DFT results

compound & space group & system & functional & remark & result \\
\hline
KLuTe2 & R-3m & - & WC & - & calculated energy gap 1.27 eV \\
ordered Ge0.25Si0.75 & P-6m2 & -2% biaxial strain in the (0001) plane & SOGGA11-X & - & calculated energy gap 2.64 eV \\
Cd4S2SeTe & R3m & +1.5% uniaxial strain along [1-100], other dimensions held & r²SCAN & - & lowest optical phonon frequency at Γ (imaginary shown as negative) 25.36 cm-1 \\
ZrSiC2 & P63mc & - & PBEsol & - & mh* (harmonic average over directions) 0.742 mₑ \\
Ba2SrCa & F-43m & - & HSE06 & - & incompressibility 11 GPa \\
TlCs4I4Cl & I4 & - & PET-OMAD-S (machine-learned potential) & - & mean atomic volume 50.4 A^3/atom \\
V2TiCN2 & Cm & - & HSE06 & - & formation energy per atom -0.97 eV/atom \\
Ga3InTe2Se2 & R3m & -0.5% biaxial strain in the (0001) plane & HSE06+D3(BJ) & - & lowest optical phonon frequency at Γ (imaginary shown as negative) 23.63 cm-1 \\
SnAu4Sc & F-43m & - & GAM & - & density of states within about 0.4 eV of the Fermi energy 0.672 states/eV per atom \\
Pb3SSe2 & C2/c & - & LDA & - & formation energy per atom -0.54 eV/atom \\
Al4SeS3Cl4 & P1 & - & rVV10 & - & mean atomic volume 24.5 A^3/atom \\
Ru9MoTi2 & P-3m1 & - & PET-MAD-S 1.6 (machine-learned potential) & - & lowest optical phonon frequency at Γ (imaginary shown as negative) 88.03 cm-1 \\
Zr2B & R3m & - & r²SCAN & - & lattice constant a 3.209 angstrom; cell length c 34.51 angstrom; crystal density 6.258 g cm⁻³; mean NN distance 2.506 angstrom \\
CdSrBaF6 & Imm2 & - & r²SCAN & doubtful & mh* (harmonic average over directions) 4.487 mₑ \\
Au4CuSn3 & Pmm2 & - & r²SCAN & - & mean atomic volume 21.4 A^3/atom \\
Ni5SiAs & P4/mmm & - & PBEsol & - & density of states within about 0.2 eV of the Fermi energy 0.558 states/eV per atom; isotropic shear modulus μ (Hill approximation) 75.59 GPa; aggregate Young's modulus Y (VRH) 202.1 GPa; C11 291.8 GPa; C12 139.9 GPa; C13 184.3 GPa \\